Simulation summary

| compound | system | functional | remark | EB(Zr 3d5/2) (adsorbate-free surface E_vac = 0, calibrated to one experimental line) [eV] |
|---|---|---|---|---|
| clean (-111)-oriented monoclinic ZrO2 surface | surface Zr atom (bonded to 6 O, and to Cl of the adsorbate; 1.3 Å below the adsorbate-free surface's top heavy atom; one of 4 alike) beside reacted SiMeCl3 (split into CH3Cl2Si (on O and Zr) and Cl (on Zr)), coverage 0.75 per nm² | PBEsol ΔSCF on r²SCAN+rVV10 geometries | its lab check passed, but had no case like this; its calibration, in a metal, may not carry over; other products may be lower; less sure for a transition metal in a compound | 186.49 |